Simulation summary

At the r2SCAN+U level, NaCo₂(SeO₄)₂(OH)·H₂O [Cm] shows a 2p-projected electron count per O site in the occupied bands of 5.0 and a band center ε_2p − E_VBM of occupied O states of -3.57 eV. According to r2SCAN+rVV10, C₈H₂O₃Cl₂ [C2/c] has a 3p-projected electron count per Cl site in the occupied bands of 5.0 and a band center ε_3p − E_VBM of occupied Cl states of -2.66 eV. According to DFT (r2SCAN), Al₃Rh₂MnTi₃ [P6̄2m] has a 3d-projected electron count per Ti site in the occupied bands of 2.9, a titanium 3d band centre (filled states only, Fermi level at zero) of -2.04 eV, a 3d-projected electron count per Mn site in the occupied bands of 6.0, a manganese 3d band centre (filled states only, Fermi level at zero) of -1.75 eV, a 4d-projected electron count per Rh site in the occupied bands of 8.4 and a rhodium 4d band centre (filled states only, Fermi level at zero) of -3.10 eV. According to r2SCAN+rVV10, BiAu₂BaAs [P2₁/m] has a 6p-projected electron count per Bi site in the occupied bands of 3.6, a bismuth 6p band centre (filled states only, Fermi level at zero) of -3.09 eV, a 4s-projected electron count per As site in the occupied bands of 1.8, an arsenic 4s band centre (filled states only, Fermi level at zero) of -11.16 eV, a 4p-projected electron count per As site in the occupied bands of 4.1 and an arsenic 4p band centre (filled states only, Fermi level at zero) of -3.38 eV. According to DFT (r2SCAN), TaFeIrAl [F-43m] has a 3p-projected electron count per Al site in the occupied bands of 2.5 and an aluminum 3p band centre (filled states only, Fermi level at zero) of -4.16 eV. According to DFT (r2SCAN), Bi2PdZrO6 [C2] has a 6s-projected electron count per Bi site in the occupied bands of 1.8, a band center ε_6s − E_VBM of occupied Bi states of -8.95 eV, a 6p-projected electron count per Bi site in the occupied bands of 1.3, a band center ε_6p − E_VBM of occupied Bi states of -4.37 eV, a 4d-projected electron count per Pd site in the occupied bands of 8.5 and a band center ε_4d − E_VBM of occupied Pd states of -2.17 eV. At the DFT (r2SCAN) level, diamond-cubic Ge [Fd-3m] shows a 4s-projected electron count per Ge site in the occupied bands of 1.3, a band center ε_4s − E_VBM of occupied Ge states of -9.35 eV, a 4p-projected electron count per Ge site in the occupied bands of 2.7 and a band center ε_4p − E_VBM of occupied Ge states of -3.82 eV. At the r2SCAN+U level, PdNiRbF₆ [C2] shows a 4p-projected electron count per Rb site in the occupied bands of 6.0, a band center ε_4p − E_VBM of occupied Rb states of -8.54 eV, a 3d-projected electron count per Ni site in the occupied bands of 8.1, a band center ε_3d − E_VBM of occupied Ni states of -2.61 eV, a 4d-projected electron count per Pd site in the occupied bands of 7.9 and a band center ε_4d − E_VBM of occupied Pd states of -3.05 eV. At the DFT (r2SCAN) level, YScNi2Si4 [Amm2] shows a 4d-projected electron count per Y site in the occupied bands of 2.3, an yttrium 4d band centre (filled states only, Fermi level at zero) of -3.05 eV, a 3d-projected electron count per Sc site in the occupied bands of 1.9, a scandium 3d band centre (filled states only, Fermi level at zero) of -2.26 eV, a 3d-projected electron count per Ni site in the occupied bands of 8.9 and a nickel 3d band centre (filled states only, Fermi level at zero) of -2.77 eV. According to DFT (r2SCAN), AuCuRhMg₃Y₃ [P6̄] has a 5d-projected electron count per Au site in the occupied bands of 9.6 and a gold 5d band centre (filled states only, Fermi level at zero) of -5.16 eV. At the DFT (r2SCAN) level, ordered Pd₃In₀.₅Al₀.₅ [P4/mmm] shows a 3p-projected electron count per Al site in the occupied bands of 1.9 and an aluminum 3p band centre (filled states only, Fermi level at zero) of -3.89 eV. According to DFT (r2SCAN), AuTcPu₂ [P4/mmm] has a 6d-projected electron count per Pu site in the occupied bands of 2.4, a plutonium 6d band centre (filled states only, Fermi level at zero) of -2.43 eV, a 5f-projected electron count per Pu site in the occupied bands of 5.4, a plutonium 5f band centre (filled states only, Fermi level at zero) of -1.00 eV, a 4d-projected electron count per Tc site in the occupied bands of 5.9 and a technetium 4d band centre (filled states only, Fermi level at zero) of -2.05 eV.